Formula & Space group & Case & Functional & Remark & Result \\
\hline
GaAlP2 & P3m1 & -1.5% uniaxial strain along [11-20] & MS2 & - & direction-averaged hole mass m$_{h}$ (harmonic mean) 0.344 m_0; ΔE vs. the undeformed cell 2.105 meV/atom; uniaxial stress (+ tensile, − compressive) -2.176 GPa \\
TaNb3N4 & C2 & +0.75% shear strain between [100] and [001] & PBEsol & doubtful: the k-points may have missed a band edge, or a crossing of bands & direction-averaged hole mass m$_{h}$ (harmonic mean) 0.816 m_0 \\
WMo3S8 & Imm2 & +3% biaxial strain in the (010) plane & r2SCAN+rVV10 & - & direction-averaged hole mass m$_{h}$ (harmonic mean) 0.571 m_0 \\
Sr2PbSnO6 & I4/m & at 6 GPa & PBE+D3 & - & direction-averaged hole mass m$_{h}$ (harmonic mean) 1.533 m_0 \\
HfZrTi2O8 & Pm & +0.8% biaxial strain in the (001) plane & PBE & doubtful & direction-averaged hole mass m$_{h}$ (harmonic mean) 2.671 m_0 \\
Ga$_{2}$Al$_{2}$AsSb$_{3}$ & R3m & under uniaxial strain of -0.75% in the [0001] direction & r2SCAN & - & direction-averaged hole mass m$_{h}$ (harmonic mean) 0.138 m_0 \\
Mg2Zn3SeTe4 & Imm2 & - & LDA & - & direction-averaged hole mass m$_{h}$ (harmonic mean) 0.278 m_0 \\
SnPtS$_{2}$Se$_{2}$ & - & sheet & GLLB-SC & - & direction-averaged hole mass m$_{h}$ (harmonic mean) 0.445 m_0 \\
GeSn$_{2}$N$_{4}$ & P2$_{1}$/m & - & PBEsol & doubtful & direction-averaged hole mass m$_{h}$ (harmonic mean) 4.349 m_0 \\
WMoSe$_{2}$Te$_{2}$ & P3m1 & - & LDA & - & direction-averaged hole mass m$_{h}$ (harmonic mean) 1.165 m_0 \\
alpha-quartz SiO2 & P3221 & at 4.5 GPa & PBE & doubtful & direction-averaged hole mass m$_{h}$ (harmonic mean) 3.541 m_0 \\
barium lead titanium oxide Ba$_{2}$PbTi$_{3}$O$_{9}$ & P-3m1 & - & r2SCAN & - & direction-averaged hole mass m$_{h}$ (harmonic mean) 0.830 m_0 \\
ScAlO3 & R3m & -1% uniaxial strain along [11-20] & PBEsol & - & direction-averaged hole mass m$_{h}$ (harmonic mean) 0.863 m_0; ΔE vs. the undeformed cell 0.783 meV/atom; uniaxial stress (+ tensile, − compressive) -2.269 GPa \\
calcium copper vanadium oxide CaCuV$_{4}$O$_{12}$ & P-1 & ε$_{biax}$ = +1.5% in the (001) plane, all other strains zero & PBE & doubtful & direction-averaged hole mass m$_{h}$ (harmonic mean) 3.436 m_0 \\
kyanite (Al2SiO5) & P-1 & - & PBEsol & - & direction-averaged hole mass m$_{h}$ (harmonic mean) 2.392 m_0 \\
magnesium metasilicate & Cm & 2.5 GPa & PBEsol & doubtful & direction-averaged hole mass m$_{h}$ (harmonic mean) 1.584 m_0 \\
KInP$_{2}$S$_{7}$ & C2 & biaxial ε$_{∥}$ = -3%, (010) plane & PBEsol & doubtful & direction-averaged hole mass m$_{h}$ (harmonic mean) 0.994 m_0 \\
2H-WSSe & - & biaxial ε$_{∥}$ = -2%, (0001) plane & LDA & - & direction-averaged hole mass m$_{h}$ (harmonic mean) 0.670 m_0 \\
Na2SnCl6 & Fm-3m & - & PBE & doubtful & direction-averaged hole mass m$_{h}$ (harmonic mean) 1.494 m_0 \\
Hf$_{2}$Sn$_{2}$S$_{7}$Se & Cm & biaxial ε$_{∥}$ = +1%, (001) plane & PBEsol & doubtful: the gap is so narrow that the bands may be inverted & direction-averaged hole mass m$_{h}$ (harmonic mean) 0.488 m_0 \\
Mg3CdF8 & Cmmm & +1.5% uniaxial strain along [100] & vdW-DF & doubtful & direction-averaged hole mass m$_{h}$ (harmonic mean) 1.671 m_0 \\
nickel zirconium oxide NiZrO$_{3}$ & R3c & - & r2SCAN & doubtful & direction-averaged hole mass m$_{h}$ (harmonic mean) 6.117 m_0 \\
Cd$_{7}$S$_{5}$Se$_{2}$ & R3m & under uniaxial strain of +2% in the [1-100] direction & PBEsol & - & direction-averaged hole mass m$_{h}$ (harmonic mean) 0.267 m_0; ΔE vs. the undeformed cell 1.443 meV/atom; uniaxial stress (+ tensile, − compressive) 0.994 GPa \\
indium gallium aluminum phosphide (InGaAl2P4) & No. 6 & uniaxial strain ε = +1.5% along [010] & PBEsol & - & direction-averaged hole mass m$_{h}$ (harmonic mean) 0.350 m_0; ΔE vs. the undeformed cell 1.681 meV/atom; uniaxial stress (+ tensile, − compressive) 1.687 GPa \\